Calculated properties

formula, space group, case, functional, remark, result
Mg4In3, P63/m, "Si substituting for In, 5.56% Si", PBEsol, -, density of states within about 0.4 eV of the Fermi energy 0.411 states/eV per atom
CoPdNi2Te6, R3, "Mn substituting for Ni (next to 1 Pd and 6 Te), 1 in 6", PBEsol, -, density of states within about 0.4 eV of the Fermi energy 0.658 states/eV per atom; spin polarization near EF -5.17 %; total magnetic moment per cell 2.58 Bohr magnetons; largest atomic spin magnetic moment 2.527 Bohr magnetons
Sn2TaHfS8, No. 12, "Sb incorporated on the Sn sublattice (SbSn), 1/4 substitution", HISS+SOC, -, density of states within about 0.4 eV of the Fermi energy 0.230 states/eV per atom
In8P3Sb5, P4mm, -, mBEEF, -, density of states within about 0.4 eV of the Fermi energy 0.386 states/eV per atom
Sn3In12Mg, No. 123, -, mBEEF, -, density of states within about 0.4 eV of the Fermi energy 0.414 states/eV per atom
ordered Zr1.875Ti0.125Co, No. 44, -, LDA, -, density of states within about 0.4 eV of the Fermi energy 1.166 states/eV per atom
Ga2InBa5, No. 69, "Zn incorporated on the Ga sublattice (ZnGa), 1/8 substitution", r²SCAN, -, density of states within about 0.4 eV of the Fermi energy 1.031 states/eV per atom
BiPdTi6, No. 200, "Ge incorporated on the Bi sublattice (GeBi), 1/4 substitution", r2SCAN+SOC, -, density of states within about 0.4 eV of the Fermi energy 1.039 states/eV per atom
AlCoRuHf, No. 216, -, PBEsol, -, density of states within about 0.4 eV of the Fermi energy 0.239 states/eV per atom
Al3Cu2IrY3, No. 189, -, OFR2, -, density of states within about 0.4 eV of the Fermi energy 0.819 states/eV per atom
Al6CrTi, No. 123, "neutral Al vacancy defect (VAl) (next to 8 Al and 4 Ti), 32-atom host supercell", PBEsol, -, density of states within about 0.4 eV of the Fermi energy 0.597 states/eV per atom; spin polarization near EF 3.36 %; total magnetic moment per cell 6.476 Bohr magnetons; largest atomic spin magnetic moment 1.895 Bohr magnetons
InNi6Sb, No. 123, -, HSE06, "doubtful: the average over energy may be far from the value at the Fermi level itself, and can even change the other way", density of states within about 0.4 eV of the Fermi energy 0.535 states/eV per atom
Sn4SbAs2, No. 121, -, r²SCAN, -, density of states within about 0.4 eV of the Fermi energy 0.321 states/eV per atom
ZrSc6S8, No. 225, "neutral Sc vacancy defect (VSc), 30-atom host supercell", MVS, -, density of states within about 0.4 eV of the Fermi energy 0.438 states/eV per atom
IrNb2Si2, No. 12, "neutral H in an interstitial position (H_{i}), 30-atom host supercell", SG4, -, density of states within about 0.4 eV of the Fermi energy 0.468 states/eV per atom
Tl6Cd2BiSb, Pm, -, PBEsol, -, density of states within about 0.4 eV of the Fermi energy 0.474 states/eV per atom; maximum phonon frequency at Γ (simulation cell) 87.78 cm⁻¹
PtCo4Ti, No. 216, "neutral Co vacancy defect (VCo), 24-atom host supercell", LDA, -, density of states within about 0.4 eV of the Fermi energy 1.375 states/eV per atom; spin polarization near EF -56.04 %; total magnetic moment per cell 20.01 Bohr magnetons; largest atomic spin magnetic moment 1.412 Bohr magnetons
fluorite plutonium(IV) oxide, -, "Cl incorporated on the O sublattice (ClO), 1/16 substitution", r2SCAN-L, doubtful, density of states within about 0.4 eV of the Fermi energy 0.852 states/eV per atom; spin polarization near EF 100 %
Ru6ZrSc5, No. 12, "Ti incorporated on the Sc sublattice (TiSc) (site 3 of 3), 1/10 substitution", SOGGA, -, density of states within about 0.4 eV of the Fermi energy 0.823 states/eV per atom
AlCoFe, No. 156, -, r2SCAN+rVV10, -, density of states within about 0.4 eV of the Fermi energy 0.670 states/eV per atom; spin polarization near EF -40.34 %; largest atomic spin magnetic moment 2.818 Bohr magnetons
Ni8Y2SiGe, No. 71, -, SG4, -, density of states within about 0.4 eV of the Fermi energy 0.655 states/eV per atom; excess enthalpy over a mechanical mixture of Cmmm YNi4Si and Cmmm YNi4Ge 0.015 meV atom⁻¹
Sn3InTe4, No. 123, "neutral Te vacancy defect (VTe) (next to 6 Sn), 32-atom host supercell", r²SCAN, doubtful, density of states within about 0.4 eV of the Fermi energy 0.278 states/eV per atom
BiPd7As2, No. 69, -, BEEF-vdW, -, density of states within about 0.4 eV of the Fermi energy 0.469 states/eV per atom
TaTi2Ge, No. 123, -, r2SCAN+SOC, -, density of states within about 0.4 eV of the Fermi energy 0.773 states/eV per atom
PtSTe, No. 6, "Se incorporated on the S sublattice (SeS) (site 3 of 4), 1/16 substitution", HSEsol, -, density of states within about 0.4 eV of the Fermi energy 0.217 states/eV per atom
SnAu2Ba2As, No. 187, -, r2SCAN+SOC, doubtful, density of states within about 0.4 eV of the Fermi energy 0.431 states/eV per atom
PdSr2Ba3, No. 71, -, r²SCAN, -, density of states within about 0.4 eV of the Fermi energy 0.998 states/eV per atom
Ba2AuSn3, Fmmm, -, r2SCAN+SOC, -, density of states within about 0.4 eV of the Fermi energy 0.337 states/eV per atom
AgMg3Ca2, No. 194, -, HSE06, -, density of states within about 0.4 eV of the Fermi energy 0.516 states/eV per atom
IrZrAs, No. 157, -, r²SCAN, "doubtful: the average over energy may be far from the value at the Fermi level itself, and can even change the other way", density of states within about 0.4 eV of the Fermi energy 0.559 states/eV per atom
Mo2NbVO10, No. 99, "neutral Mo vacancy defect (Va_{Mo}), 28-atom host supercell", r²SCAN, doubtful, density of states within about 0.4 eV of the Fermi energy 0.131 states/eV per atom; spin polarization near EF -94.34 %; total magnetic moment per cell 2 Bohr magnetons
Ni3Cu3Al2, R3m, "Ag substituting for Cu (next to 4 Al, 1 Cu and 3 Ni), 1 in 12", rMS-RPBEl, -, density of states within about 0.4 eV of the Fermi energy 0.538 states/eV per atom